PW91 predicts that a 2D form of HfBiCl (biaxially strained in plane by +3%) has a theoretical electronic band gap of 0.0 eV.